Calculated properties

Calculations on Ni15O16 (R-3m) with DFT-r2SCAN yield an elongation of the equilibrium crystal shape of 1, an ECS flatness of 1.002, an area-averaged γ of the equilibrium crystal shape (ECS) of 1.02 J/m2 and an E_f of a 5 nm nanoparticle of -1.046 eV/atom.